Simulation summary

Neutral Vac$_\text{Sn}$ (site 3 of 3) in Sn$_{3}$Ge$_{5}$ [Cm] (32-atom simulation cell, Ge-rich chemical potentials) was studied in DFT-r2SCAN, where its formation energy equals 2.50 eV.